* SiO2/Si(001) (model 4), Si dangling bond (backed by three Si, a centre of the Pb family) near the interface, 1.3 Å into the Si from interface 1, EF at the Si VBM (p-type limit), against H2 molecules: HISS (remark: one site in one model; not checked against measurements) defect formation energy at charge +1, measured from the H-passivated configuration of the site 1.29 eV, defect formation energy at charge 0, measured from the H-passivated configuration of the site 1.22 eV, defect formation energy at charge -1, measured from the H-passivated configuration of the site 2.56 eV